Mg(OH)2 in Pmn21, no. 31 by DFT (PBE) -> formation energy -1.67 eV/atom [experiment: Mg(OH)2 (trigonal, P-3m1): formation enthalpy -924.7 kJ/mol (298 K)]
SmOsAl4Ge2 in R-3m, no. 166 by r2SCAN meta-GGA -> calculated density 6.32 g/cc, decomposition energy ΔE_d (compound minus competing phases) 73 meV per atom, D(E_F) 0.19 per eV per atom